Computed values

[ωB97X-D3(BJ)] gaseous GaCl(OH), name: chloro(hydroxo)gallium: zero-point vibrational energy = 0.388 eV
[LDA] P21/c monoclinic phase of HfO₂ with Al dopants at 6.25% of cation sites and charge-neutralizing O vacancies at 1.56% of sites, polar-phase (001) in-plane lattice, ε_∥ = -3%, this phase in its lowest-energy epitaxial orientation, single quasirandom Hf₃₀Al₂O₆₃ supercell (remark: not checked against measurements): tr(ε^S)/3 (static, relative) = 16.7, zero-frequency out-of-plane permittivity, strain-clamped, with the long axis along the film normal and an in-plane twofold axis = 14.5, direction-averaged optical permittivity = 4.94, smallest principal value of ε_r^S (static) = 14.0, ε_2^S (static, ε_1^S ≤ ε_2^S ≤ ε_3^S, principal values) = 17.3, maximum principal static dielectric constant, strain-clamped = 18.9
[PBEsol on r2SCAN geometries] GaP (gallium phosphide) [F4̄3m], slip by 1/2[11̄0] on the (111) plane, glide-set slip (remark: not checked against measurements): unstable stacking-fault energy, relaxed only along the normal = 3941 mJ/m²
[PBEsol on r2SCAN+rVV10 geometries] superlattice built from repeated rutile TiO₂/SiO₂ (101) bilayers, alternating 2 and 1 cation planes, zero stress, space group P21/c, ideal rutile axes (remark: not checked against measurements): avg. Ti Born effective charge (BEC, aa component) = 5.35 e, ⟨Z*_bb⟩ of Ti = 5.77 e, mean titanium Born dynamical charge along c = 6.24 e, avg. Si Born effective charge (BEC, aa component) = 4.31 e, ⟨Z*_bb⟩ of Si = 4.27 e, mean silicon Born dynamical charge along c = 5.45 e